Simulation summary

* a-Al₂O₃ slab with 7.2 surface OH per nm², reaction AlMe3 → AlMe2* + Me* (AlMe3 = trimethylaluminium) at a full inhibitor layer of aniline (bound by aniline + OH* → C6H6N* + H2O; 4.5 per nm²), 1.11 nm² supercell, gas pressure 10 Pa: transition-state theory on r2SCAN+rVV10 (remark: not checked against measurements; from a constrained structure, not a true saddle; in the adsorbed product the ligand only bridges to the surface; one patch of a glass that a learned potential made; the product can fall back, so it assumes a further step that takes 1 s; the slab has a lower form; with estimated vibrations) log10 of the net rate per site in s⁻¹, ignoring competing reactions (150 °C) -32.8, log10 of the net rate per site in s⁻¹, ignoring competing reactions (250 °C) -29.6, log10 of the net rate per site in s⁻¹, ignoring competing reactions (350 °C) -27.3
* [Sr(C₆H₄O₂)(H₂O)₆] in water, distorted dodecahedral, singlet, ligand bound by 2 phenolic O; ligand, in any protonation state: catecholate: ωB97M-V/SMD//B3LYP-D4 with no outer waters lowest Wiberg bond order from Sr to the ligand's phenolic O 0.04, highest Wiberg bond order from Sr to the ligand's phenolic O 0.06, lowest Wiberg bond order from Sr to water 0.04, highest Wiberg bond order from Sr to water 0.06
* SiCl₃CH₃ on the Ni/Si-terminated (111) surface of NiSi: r2SCAN+rVV10//rev-vdW-DF2 (remark: the same calculation in rev-vdW-DF2 missed its lab check) adsorption energy (negative if bound) -0.47 eV, formation energy (against CH4(g), SiH4(g), HCl(g) and H2(g)) -2.96 eV
* decomposition of surface-bound RuH₂ to RuH* and H* on Ru/Si-terminated CsCl-type RuSi (110): rev-vdW-DF2 (remark: this method puts whole depositions too far uphill) reaction energy (each species adsorbed separately) 0.40 eV